First-principles data

F on O's site in a stack of monoclinic ZrO2(010) between TiN(001) electrodes, 9.8 Å from the electrode's outer plane at interface 1, in the monoclinic ZrO2, at a site bonded to 3 Zr, 9.2×10¹³ per cm² | DFT (r2SCAN) (remark: one site in one model; the oxide holds a little charge at the Fermi level) | defect charge state q at the Fermi level of the electrode 1 e
N in place of O in the a-HfO2 stack between TiN(001) electrodes, with an added 5.2 O/nm², 9.5 Å from the electrode's outer plane at interface 1, in the amorphous HfO2, at a site bonded to 4 Hf, 8.6×10¹³ per cm² | LAK (remark: one site in one model) | defect charge state q at the Fermi level of the electrode -1 e | Bader electrons gained by the electrode from the defect -0.34 | Q_Bader(N) -1.79 e